First-principles data

With DFT (PBEsol), we obtain for rutile TiO2 with 1 Ga for Ti and 1 interstitial H in 16 formula units (lowest arrangement found, stress-free, space group P1, the ideal rutile cell's axes a ≤ b) (remark: not checked against measurements; the rutile cell can't hold a distortion that may lower it) a lattice constant a of 4.565 Å, a lattice constant b of 4.637 Å, a lattice constant c of 2.944 Å, a volume per formula unit of 31.16 Å³ and a largest deviation of a cell angle from 90° of 0.4 degrees.
Calculations on an ordered monolayer of the carboxylic acid C3H6O2 (R-COOH → RCOO* + ½ H2, R = ethyl) on bare W(110) surface (4.04 molecules per nm², 2 per cell) with rev-vdW-DF2 yield a mean number of bonds to the surface of 2 per molecule and a mean bond length from the molecule's O to the surface's W of 2.10 Å.
With LAK on r²SCAN geometries, we obtain for a Ga atom (bonded to 4 O; to 5 O without the defect; 2.43 Å from the defect) at an O vacancy holding one H (charge +1; as H on metal; the missing O was bonded to 1 In and 3 Ga; nearest metals Ga at 2.0 Å, Ga at 2.3 Å, Ga at 2.4 Å, In at 2.5 Å and Ga at 3.7 Å) in amorphous InGaZnO4 (remark: such values missed their lab check; a learned potential made the glass) a quadrupole coupling C_Q of ⁷¹Ga of 31.6 MHz.
With r²SCAN+rVV10, we obtain for the reaction HfH* + 3 F* → Hf vacancy + HfHF3(g) at a top Hf atom (originally bonded to 6 F) on (100) surface of HfF4 (1.52 nm² cell) (remark: not checked against measurements) a desorption energy of the etch product of 3.44 eV.